Simulation summary

compound, symmetry, system, theory, remark, formation energy [eV]
Al₂CuSe₄, P-42m, "neutral missing Se atom (V_Se), supercell size: 28 atoms, reference: pure elements", AM05, doubtful: it includes the strain energy of another functional's geometry, 1.5
W2RuPt, I4/mmm, "neutral Pt vacancy, 32-atom cell, from the pure elements", r2SCAN, -, 4.4
MgCd2HgTe4, Pm, "neutral Mg interstitial, 32-atom cell, from the pure elements", HSE06, -, -0.3
Hf3Ir2Au3, P-62m, "neutral Hf-on-Ir antisite, 24-atom cell, from the pure elements", r²SCAN+D3(BJ), doubtful, 3.6